According to PET-OMat-S+D3(BJ) (machine-learned potential), ZrSnS<sub>4</sub> in P-3m1, trigonal has a volume of 22.2 A^3/atom. According to LDA, In<sub>2</sub>GaAlO<sub>6</sub> in R3, rhombohedral has a hole effective mass (harmonic mean over directions) of 1.905 m_0. According to PBEsol, Sc2InGaO6 in Cm has a lattice constant a of 11.38 Å, a unit-cell parameter b of 3.151 Å, a lattice constant c of 6.834 Å, a mass per unit volume of 5.203 g/cm3, a mean NN distance of 1.997 Å and a lattice parameter β (conventional cell) of 105.3 °. According to AM05, Zr<sub>2</sub>TiVSi<sub>4</sub> in Pmm2, orthorhombic (at 3 gigapascals) has a mean density of states in a window of roughly ±0.2 eV centred on E<sub>F</sub> of 0.506 states/eV per atom. At the r²SCAN level, hexagonal NbB<sub>2</sub> (uniaxial strain ε = -2% along [0001]) shows a wavenumber of the lowest-lying optical phonon at the Brillouin zone centre (negative if imaginary) of 432.9 cm-1. At the r²SCAN level, In<sub>2</sub>PAs in P-4m2, tetragonal (ε<sub>biax</sub> = +2.25% in the (001) plane) shows a volume of 27.6 A^3/atom. According to PBE, GaB2As3 in Imm2 has a hole effective mass (harmonic mean over directions) of 0.200 m_0. According to PBEsol, In3AlSb4 in Pmm2 (-0.75% biaxial strain in the (100) plane) has a calculated bandgap of 0.16 eV.